## TaW2Mo2Si10 (space group I4/mmm), Sb substituting for Si (next to 1 Mo, 5 Si and 4 W), 5% Sb
r2SCAN meta-GGA results
electronic density of states near the Fermi level (within about 0.4 eV): 0.157 states/eV per atom

## AgSn2Sb (space group R-3m)
HISS results
electronic density of states near the Fermi level (within about 0.4 eV): 0.368 states/eV per atom

## TiCuAl (space group I4mm), neutral copper vacancy, supercell size: 27 atoms
HISS results
electronic density of states near the Fermi level (within about 0.4 eV): 0.471 states/eV per atom

## Ti2MnTe6, chlorine at the tellurium position (next to 2 Mn and 1 Ti) in a sheet, substituted fraction x = 1/18
HISS results
electronic density of states near the Fermi level (within about 0.4 eV): 0.161 states/eV per atom
degree of spin polarisation around EF: 41.48 %
total spin magnetic moment of the cell: 11.22 Bohr magnetons
maximum site-projected spin moment: 4.405 Bohr magnetons

## YPd2Cu (space group Fmmm)
r2SCAN meta-GGA results
electronic density of states near the Fermi level (within about 0.4 eV): 0.285 states/eV per atom

## CaLaRh2 (space group P4/mmm), neutral La vacancy, 32-atom cell
MGGAC results
electronic density of states near the Fermi level (within about 0.4 eV): 0.490 states/eV per atom

## Hf3Si2 (space group P4/mbm), nickel at the hafnium position (4-fold site), substituted fraction x = 1/18
AM05 results
electronic density of states near the Fermi level (within about 0.4 eV): 0.658 states/eV per atom

## HfZr2Pd4As4 (space group P1), neutral Pd-on-Zr antisite (5-fold site), 33-atom cell
DFT (PBEsol) results
electronic density of states near the Fermi level (within about 0.4 eV): 0.385 states/eV per atom